DFT results

[HSE06] MoTe₂ (molybdenum ditelluride), 2D sheet: theoretical lowest direct bandgap = 1.809 eV
[PBE] tungsten antimonide (WSb₂) (space group Pnnm): near-Fermi-level density of states (DOS, window half-width ≈ 0.2 eV) = 0.781 states/eV per atom